the gas-phase oxidative addition W(CO)5 + H2S → WH(SH)(CO)5 by ωB97M-V//ωB97X-D3(BJ) => Eckart tunneling correction factor for the highest transition state at 100 °C 1, Eckart tunneling correction factor for the highest transition state at 200 °C 1, Eckart tunneling correction factor for the highest transition state at 300 °C 1, Eckart tunneling correction factor for the highest transition state at 400 °C 1
the gas-phase abstraction SiH(N(CH3)2)3 + CH3 → SiH(N(CH2)(CH3))(N(CH3)2)2 + CH4 by ωB97M-V//ωB97X-D3(BJ) => Eckart tunneling correction factor for the highest transition state at 100 °C 5, Eckart tunneling correction factor for the highest transition state at 200 °C 2.6, Eckart tunneling correction factor for the highest transition state at 300 °C 1.9, Eckart tunneling correction factor for the highest transition state at 400 °C 1.6